La in place of Ni at the interface of NiSi(100) on Si(111), 1.3×10¹⁴ per cm² by DFT-r2SCAN (remark: another sort of site lies lower; the contact is strongly strained; an idealized interface; this method failed its lab check) -> segregation energy (from the interior of NiSi) -2.59 eV
C in place of Ge or Si at the interface of SiO2 on Si0.5Ge0.5(001), 0.81×10¹⁴ per cm² by DFT-r2SCAN (remark: an idealized interface; this method failed its lab check) -> segregation energy (from the interior of Si0.5Ge0.5) -1.10 eV, potential step from the dopant (rise of SiO2's bands against Si0.5Ge0.5's) -0.03 eV
interfacial Zr_Ni in NiSi(101)/Si(111), 1.95 x 10^14 cm^-2 by DFT-HSE06 (remark: another sort of site lies lower; a lone dopant may differ; an idealized interface; the same calculation in r2SCAN failed its lab check) -> segregation energy (from the interior of NiSi) -2.39 eV, shift of the electron barrier (doped less clean) 0.09 eV
Cl_i at the NiSi0.5Ge0.5(10-1)/Si0.5Ge0.5(111) interface, 1.88 x 10^14 cm^-2 by DFT-r2SCAN (remark: an idealized interface; this method failed its lab check) -> segregation energy (from the interior of Si0.5Ge0.5) -2.26 eV, segregation energy (from the interior of NiSi0.5Ge0.5) -3.81 eV, partition energy (inside NiSi0.5Ge0.5 less inside Si0.5Ge0.5) 1.54 eV